Calculated properties

Within PBEsol, the band of the twist of SiH2 bonded to Cl and Ge (one mode per cell) at the reacting site before the step SiH2Cl* → SiH* + HCl(g) (at two bonded surface atoms (Ge-SiH2Cl and Ge-H)) on (110)-oriented silicon with hydrogen surface termination outside the reaction site (1.3 nm² cell) (remark: not checked against measurements) is found to have an infrared intensity I⊥ (per cell, field perpendicular to the surface plane) of 0.0 km/mol. The band of the torsion of OH bonded to Si (one mode per cell) at the reacting site before the step O-MoCl4* + H2O → O-MoCl3(OH)* + HCl (earlier: MoCl5 binds at O-H and loses Cl as HCl) on hydroxylated (101) face of α-cristobalite SiO2 with 4.9 OH nm⁻² present as single silanols (1.6 nm² cell) was studied in PBEsol (remark: not checked against measurements), where its infrared intensity I⊥ (per cell, field perpendicular to the surface plane) equals 0.2 km/mol.